Computed values

Calculations on Sn$_4$Te$_5$ in No. 164 with r²SCAN+rVV10 (remark: metallic, and in good metals electrons carry most of the heat) yield a bulk over shear modulus of 2.86, a longitudinal sound speed of 2.85 km/s, a transverse sound speed of 1.39 km/s, a mean sound speed of 1.56 km/s, a Debye temperature of 147 K and a minimum lattice thermal conductivity of 0.31 W/(m K).
Calculations on YTi$_4$Ir$_5$ in No. 123 with r2SCAN yield an interband ε2 (3 eV) of 23 and an interband ε2 (5 eV) of 14.
Calculations on MnNbVO$_6$ in No. 8 with r²SCAN+U yield a field gradient Vzz (Mn) of -5.91 ×10²¹ V/m², a field gradient's asymmetry (Mn) of 0.95, a quadrupole coupling size (Mn) of 47.2 MHz, a highest NQR line (Mn) of 12.6 MHz, a field gradient Vzz (Nb) of 7.27 ×10²¹ V/m² and a field gradient's asymmetry (Nb) of 0.05.
With r²SCAN+rVV10, we obtain for C$_{20}$H$_{26}$CuN$_4$O$_8$ in No. 2 an electron density of states mass of 14 m_e, an effective density of conduction states at 300 K of 1.4e+21 per cm³, a distance to the next conduction band of its spin of 1.03 eV, a hole mass of 3.8 m_e, a hole density of states mass of 4.6 m_e and an effective density of valence states at 300 K of 2.5e+20 per cm³.
With r2SCAN, we obtain for Ba$_2$Pt$_6$BP in No. 166 a permittivity at 633 nm (ε1) of 3.3 and a permittivity at 633 nm (ε2) of 22.
Calculations on Sc4Ag2GaAl in R-3m with r2SCAN yield an absorption of a small sphere in water (400 to 700 nm) of 19 μm²/μm³ and an absorption of a small sphere in water (700 to 1350 nm) of 7.1 μm²/μm³.
With r2SCAN, we obtain for Y$_3$Rh$_9$Si$_2$Bi$_3$ in No. 189 a mean Bader charge (Y) of 1.75 e, a mean Bader charge (Rh) of -0.80 e, a mean Bader charge (Si) of 0.57 e and a mean Bader charge (Bi) of 0.27 e.
Calculations on silver carbonate in No. 11 with r2SCAN yield a field gradient Vzz (Ag) of -10.4 ×10²¹ V/m², a field gradient's asymmetry (Ag) of 0.79, a field gradient Vzz (C) of 2.63 ×10²¹ V/m² and a field gradient's asymmetry (C) of 0.16.